First-principles data

At the hybrid DFT (HSE06) level, tetragonal Mg3Au2Ag (space group P4/mmm) shows a volume of 17.9 Å^3/atom.
At the HSE03 level, orthorhombic HfZrC (space group Pmn21) shows a volume of 16.7 Å^3/atom.
At the PBEsol+D3 level, rhombohedral Sr2AsCl (space group R-3m) (+2% biaxial strain in the (0001) plane) shows a volume of 29.9 Å^3/atom.
At the LAK level, tetragonal PbSe2 (space group I4/mcm) (at 0.5 GPa) shows a volume of 28.7 Å^3/atom.
According to sX-LDA, trigonal ZrSn2S3Se3 (space group P3m1) (+1.5% uniaxial strain along [11-20]) has a volume of 23.9 Å^3/atom.
At the TM level, trigonal Pb4SSeTe2 (space group P3m1) shows a volume of 38.0 Å^3/atom.
According to TM, FePd2Cu (space group P4/mmm) has a volume of 13.2 Å^3/atom.
According to HSE06+D3(BJ), rhombohedral LuH2Cl (space group R-3m) has a volume of 13.0 Å^3/atom.